Calculated properties

According to RPBE, the (011) surface of Pd5Ge in C2/m has a surface energy of 1.09 J m-2.
At the PBEsol level, Y₂Si₃ in P-1 (elements: metals) (remark: another defect is cheaper) shows an E_form of the lowest-energy stoichiometric antisite pair of 2.58 eV.